At the transition-state theory on optB88-vdW//r²SCAN+rVV10 level, the reaction O-[C4H12NSi]* + MoO2Br2 → O-MoOBr2(O[C4H12NSi])* at a full inhibitor layer of bis(dimethylamino)dimethylsilane (bound by SiMe2(NMe2)2 + H* → SiC4H12N* + C2H7N; 2.1 per nm²) on amorphous SiO2 with 4.1 OH per 100 Å² of surface (1.45 nm² supercell, gas pressure 10 Pa) (remark: not checked against measurements; one patch of a glass that a learned potential made; the product can fall back, so it assumes a further step that takes 1 s; the slab has a lower form; with estimated vibrations) shows a log10(r_net / s⁻¹) per site at 250 °C, competing reactions neglected of -11.3, a log10(r_net / s⁻¹) per site at 400 °C, competing reactions neglected of -12.0 and a log10(r_net / s⁻¹) per site at 550 °C, competing reactions neglected of -12.4.